First-principles data

According to RPBE//r2SCAN+rVV10, the reaction Sn* + 4 F* + 3 Sn(acac)2(g) → Sn vacancy + SnF(acac)3(g) + 3 SnF(acac)(g) at a top Sn atom (originally bonded to 5 O and 1 F) on rutile-structured SnO2(110) after surface fluorination to 9.3 F/nm² (periodic surface cell, 1.29 nm² in area) (remark: r2SCAN+rVV10 missed its lab check on which materials etch; sensitive to the slab's thickness) has an overall reaction energy per atom removed of 1.83 eV.
At the HSE06-D3(BJ)//r2SCAN+rVV10 level, the reaction In* + 3 F* + HCl(g) → In vacancy + InF2Cl(g) + HF(g) at a top In atom (originally bonded to 6 F) on (01-12)-oriented InF3 surface (periodic surface cell, 1.17 nm² in area) (remark: r2SCAN+rVV10 missed its lab check on which materials etch) shows an overall reaction energy per atom removed of 4.14 eV.
According to rev-vdW-DF2//r2SCAN+rVV10, the reaction Zn* + 2 F* + 2 Si(CH3)3(OCH3)(g) → Zn vacancy + Zn(OCH3)2(g) + 2 SiF(CH3)3(g) at a top Zn atom (originally bonded to 5 F) on (110)-oriented ZnF2 surface (periodic surface cell, 1.65 nm² in area) (remark: r2SCAN+rVV10 missed its lab check on which materials etch) has an overall reaction energy per atom removed of 2.80 eV.
At the rev-vdW-DF2//r2SCAN+rVV10 level, the reaction Sc* + 3 F* + Zn(C2H5)2(g) → Sc vacancy + ScF2(C2H5)(g) + ZnF(C2H5)(g) at a top Sc atom (originally bonded to 5 F) on ScF3(100) at its fivefold site (1.62 nm² cell) (remark: r2SCAN+rVV10 missed its lab check on which materials etch; the vacancy's form may be peculiar to r2SCAN+rVV10) shows an overall reaction energy per atom removed of 6.30 eV.
At the r2SCAN+rVV10 level, the etch reaction MgF2(s) + 2 NH3(g) → MgF2(NH3)2(g) of bulk solid phase of MgF2 (P42/mnm) shows an overall reaction energy per atom removed of 2.06 eV.
At the RPBE//r2SCAN+rVV10 level, the reaction Ni* + 2 Cl* + 2 HNMe2(g) → Ni vacancy + Ni(NMe2)2(g) + 2 HCl(g) at a top Ni atom (originally bonded to 5 Cl) on (10-14)-oriented NiCl2 surface (periodic surface cell, 1.44 nm² in area) (remark: r2SCAN+rVV10 missed its lab check on which materials etch; its electronic state is in doubt) shows an overall reaction energy per atom removed of 2.78 eV.
According to RPBE//r2SCAN+rVV10, the etch reaction AlF3(s) + Hhfac(g) → AlF2(hfac)(g) + HF(g) of bulk solid phase of AlF3 (R-3c) (remark: only r2SCAN+rVV10 has a lab check's verdict) has an overall reaction energy per atom removed of 1.16 eV.
According to rev-vdW-DF2//r2SCAN+rVV10, the reaction Sn* + 4 F* + Sn(acac)2(g) → Sn vacancy + SnF3(acac)(g) + SnF(acac)(g) at a top Sn atom (originally bonded to 6 F) on SnF4(001) (1.65 nm² cell) (remark: r2SCAN+rVV10 missed its lab check on which materials etch) has an overall reaction energy per atom removed of 2.65 eV.
According to HSE06-D3(BJ)//r2SCAN+rVV10, the reaction Ca* + 2 F* + 2 SiCl4(g) → Ca vacancy + CaCl2(g) + 2 SiFCl3(g) at a top Ca atom (originally bonded to 7 F) on (111)-oriented CaF2 surface (periodic surface cell, 1.52 nm² in area) (remark: r2SCAN+rVV10 missed its lab check on which materials etch) has an overall reaction energy per atom removed of 5.00 eV.
At the ωB97M-V//r2SCAN+rVV10 level, the reaction Hf* + 4 F* + 2 HI(g) → Hf vacancy + HfF2I2(g) + 2 HF(g) at a top Hf atom (originally bonded to 6 F) on HfF4(100) (1.52 nm² cell) (remark: r2SCAN+rVV10 missed its lab check on which materials etch) shows an overall reaction energy per atom removed of 4.35 eV.
At the r2SCAN+rVV10 level, the etch reaction LaCl3(s) + CO(g) → LaCl3(CO)(g) of bulk solid phase of LaCl3 (P63/m) shows an overall reaction energy per atom removed of 2.98 eV.
According to r2SCAN+rVV10, the reaction Hf* + 4 F* + HBr(g) → Hf vacancy + HfF3Br(g) + HF(g) at a top Hf atom (originally bonded to 5 F and 1 O) on amorphous-phase HfO2, θ(F) = 6.7 nm⁻² (periodic surface cell, 1.19 nm² in area) (remark: this method missed its lab check on which materials etch; one patch of a glass that a learned potential made; the surface is metastable, as it has a lower form) has an overall reaction energy per atom removed of 4.49 eV.
At the ωB97M-V//r2SCAN+rVV10 level, the reaction Al* + 3 F* + Sn(acac)2(g) → Al vacancy + AlF2(acac)(g) + SnF(acac)(g) at a top Al atom (originally bonded to 3 F and 3 O) on fluorinated α-phase Al2O3(0001) with 10.2 F per square nanometre (after surface restructuring, in a cell of 1.37 nm²) (remark: r2SCAN+rVV10 missed its lab check on which materials etch; the starting site has a lower form; the surface has many rebuilt forms, and lower ones may exist) shows an overall reaction energy per atom removed of 3.22 eV.
At the RPBE//r2SCAN+rVV10 level, the reaction Zr* + 4 F* + 2 CO(g) → Zr vacancy + ZrF4(CO)2(g) at a top Zr atom (originally bonded to already come out onto the surface, 6.4 Å from its site, and has 6 F) on fluorinated (-111) surface of monoclinic ZrO2 with 18.0 F atoms per nm² (after surface restructuring, in a cell of 1.33 nm²) (remark: not checked against measurements; the surface has many rebuilt forms, and lower ones may exist; the surface is metastable, as it has a lower form) shows an overall reaction energy per atom removed of 0.76 eV.
According to r2SCAN+rVV10, the etch reaction AgCl(s) + Hacac(g) → Ag(acac)(g) + HCl(g) of bulk solid phase of AgCl (Fm-3m) has an overall reaction energy per atom removed of 3.19 eV.
According to HSE06-D3(BJ)//r2SCAN+rVV10, the etch reaction YF3(s) + H(Me2amd)(g) → YF2(Me2amd)(g) + HF(g) (Me2amd = N,N'-dimethylacetamidinate) of bulk solid phase of YF3 (Pnma) (remark: only r2SCAN+rVV10 has a lab check's verdict) has an overall reaction energy per atom removed of 4.42 eV.